First-principles data

Br3 Cl3 Rb2 Zr1 (space group Fmm2) was studied in PBEsol (remark: doubtful), where its hole mass (harmonic mean over directions) equals 0.995 m_e.

Within rVV10, a sheet of Cd1 Hg1 Te2 (space group P21/c) (number of layers: 3) is found to have a hole mass (harmonic mean over directions) of 0.256 m_e.